Calculated properties

PBEsol+DMFT predicts that TaMn4Cd (F-43m) has a largest lasting moment of a d shell in the paramagnet of 0.843 μB, a largest instantaneous moment of a d shell of 2.172 μB and a mass enhancement of the quasiparticles of 1.975. r2SCAN predicts that Mg4Pb4TeS3Se4 (P1) has a volume of 25 Å³ per atom.